First-principles data

With QSGW, we obtain for rhombohedral Bi₂CaHfO₆ [R3, rhombohedral] (-3.6% equibiaxial strain in (0001)) a calculated band gap of 5.10 eV. Calculations on C14 Al₂Zr with HSE06 yield a calculated band gap of 0.00 eV. In the lab, Al2Zr (P63/mmc) shows a band gap of 0 eV (a metal, no gap).